{"compound": "BaCaAgAu2", "space_group": "I-4m2", "method": "DFT (PBEsol)", "ρ0λ along c [10⁻¹⁶ Ω m²]": 13.84}
{"compound": "LaCo2B2", "space_group": "I4/mmm", "system": "at 3 GPa", "method": "DFT (r2SCAN)", "ρ0λ along c [10⁻¹⁶ Ω m²]": 11.53}
{"compound": "TiRhSn", "space_group": "P63/mmc", "system": "on the lattice of TiRhGe", "method": "DFT (r2SCAN)", "ρ0λ along c [10⁻¹⁶ Ω m²]": 4.380}
{"compound": "LaRuGe", "space_group": "P4/nmm", "method": "DFT (PBEsol)", "ρ0λ along c [10⁻¹⁶ Ω m²]": 12.61}
{"compound": "Co2Al2Si", "space_group": "P-3m1", "method": "DFT (r2SCAN)", "ρ0λ along c [10⁻¹⁶ Ω m²]": 14.30}
{"compound": "CaPtAl3", "space_group": "I4mm", "method": "DFT (r2SCAN)", "ρ0λ along c [10⁻¹⁶ Ω m²]": 12.71}
{"compound": "Y3InN", "space_group": "Pm-3m", "system": "+2.25% biaxial strain in the (001) plane", "method": "DFT (PBEsol)", "ρ0λ along c [10⁻¹⁶ Ω m²]": 24.58, "energy difference ΔE with respect to the unstrained lattice [meV atom⁻¹]": 13.85, "mean in-plane stress (negative in compression) [GPa]": 4.332}
{"compound": "AlB2-type ScB2", "space_group": "P6/mmm", "method": "r2SCAN+D3(BJ)", "ρ0λ along c [10⁻¹⁶ Ω m²]": 12.10}